Task: estimate the r2SCAN+rVV10 result for the (410) surface of CaCdSb2 [Pnma].
Answer: specific surface energy 0.55 J/m^2

Task: estimate the r2SCAN+rVV10 result for orthorhombic BiCuSe2(001) [Pnma].
Answer: specific surface energy 0.33 J/m^2

Q: What does r2SCAN+rVV10 give for hexagonal LaGaBi2(0001) [P6/mmm]?
A: The specific surface energy is 0.84 J/m^2.

Q: What does r²SCAN give for orthorhombic Sc2Nb3Si3(312) [Cmcm]?
A: The specific surface energy is 2.01 J/m^2.

Q: What does r²SCAN give for rhombohedral Ca3Al2O6(10-11) [R-3] (remark: perhaps lowered by a distortion)?
A: The specific surface energy is 1.19 J/m^2.

Q: What does r2SCAN+rVV10 give for tetragonal Cu2ZnGeSe4(101) [I-4]?
A: The specific surface energy is 0.58 J/m^2.

Q: What does r²SCAN give for hexagonal Sc3Pd2Hg3(10-11) [P-62m]?
A: The specific surface energy is 1.23 J/m^2.

Q: What does r2SCAN+rVV10 give for rhombohedral ordered BaSe0.5S0.5(10-14) [R-3m]?
A: The specific surface energy is 0.45 J/m^2.

Task: estimate the r²SCAN result for monoclinic Pd6B(001) [C2/c].
Answer: specific surface energy 1.42 J/m^2

Q: What does r²SCAN give for trigonal Lu8Y7CrO24(10-10) [P-3m1]?
A: The specific surface energy is 1.15 J/m^2.

Task: estimate the r²SCAN result for the (100) surface of Li2BaSiSe4 [I-42m].
Answer: specific surface energy 0.43 J/m^2

Q: What does r²SCAN give for monoclinic La6Rh3Au(10-2) [P21/m]?
A: The specific surface energy is 0.56 J/m^2.